Calculated properties

[r²SCAN] Sc3Ga3Al2 [Cmcm]: shear modulus = 52.4 GPa, Young's modulus = 131 GPa, Poisson ratio = 0.25, density = 4.46 g/cm³, hydrostatic bulk modulus = 89.0 GPa, universal anisotropy index = 0.27
[r²SCAN] Zr6CoAu2 [P-62m]: width of hyperbolic range = 0.00 eV, mean interband ε2 from 800 to 2500 nm = 49
[r2SCAN+rVV10] CsSrAg2Te4 [I4mm]: states at Fermi level with spin-orbit coupling = 0.18 per eV per atom
[r²SCAN] VIr [Cmcm]: unscreened plasma energy of free electrons = 1.86 eV, least unscreened plasma energy over polarisations = 1.43 eV, lowest plasmon = 14.11 eV, sunlight absorbed by an opaque piece = 37 %, daylight through a 10 nm film = 8 %, width of hyperbolic range = 0.00 eV